HSE predicts that O12ScY7 [R-3] has a calculated band gap of 5.93 eV.